Simulation summary

At the r2SCAN+rVV10 with HSE06 band edges level, a ruthenium interstitial defect (Ruᵢ) in orthorhombic Sb₂Se₃ (with chemical potentials relative to the elements of 0 eV for Ru) (remark: a lower state may be missing; not checked against measurements) shows an energy of formation for net charge +3 with the electron chemical potential at the VBM of -1.02 eV, an energy of formation for net charge +2 with the electron chemical potential at the VBM of -0.65 eV, an energy of formation for net charge 0 with the electron chemical potential at the VBM of 1.59 eV, an energy of formation for net charge -1 with the electron chemical potential at the VBM of 2.51 eV, an energy of formation for net charge -2 with the electron chemical potential at the VBM of 3.27 eV and a ΔH_f (E_F = E_VBM + E_g/2) of 0.76 eV. According to harmonic transition-state theory on r2SCAN+rVV10//rev-vdW-DF2, CH₃CH₂I* → CH₂CH₂I* + H* on Mo(110) precovered with 4.5 N(CH₃)₂/nm² (1.12 nm² cell) (remark: the same calculation in rev-vdW-DF2 missed its lab check on clean surfaces' barriers; the layer rearranges into a higher form than its reference, and a lower one may exist; a lower path, on which other bonds change too, may exist; may be too fast, as any rise to the separated fragments isn't counted; a reactant or product has no intact minimum) has a log10(s_r) at 300 °C, with s_r the reactive sticking coefficient without blocking by the layer of -6.2. According to r2SCAN with HSE06 band edges, a silicon interstitial defect (Siᵢ) in rutile SnO₂ (P4₂/mnm, tetragonal) (remark: a lower state may be missing; an unsure finite-size correction; the host's gap may be too narrow) has a (3+/+) CTL above the VBM of 2.78 eV and a (3+/+) CTL below the CBM of 0.07 eV. At the r2SCAN level, an iodine interstitial defect (Iᵢ) in NiSi (Pnma, orthorhombic) (most stable site, I takes a site of Si and pushes that atom out, I next to 5 Ni and 3 Si, one Si atom moved from its own site to a site of Ni, host Ni displaced off the lattice sites) shows a Bader charge on I of -0.08 e and a volume of the I atom's Bader basin of 20.3 Å³.